First-principles data

According to r2SCAN+U+rVV10, AuCrO2 (gold chromium oxide) in #166 has a theoretical bandgap energy of 1.44 eV.
At the r2SCAN meta-GGA level, Zr3Nb2Sn2Si in Fmm2 shows a theoretical bandgap energy of 0.00 eV.
At the r2SCAN meta-GGA level, AsCo4Mn2Si in #11 shows a theoretical bandgap energy of 0.00 eV.
According to r2SCAN+rVV10, BeGeW2Te6 in P-1 has a theoretical bandgap energy of 0.00 eV.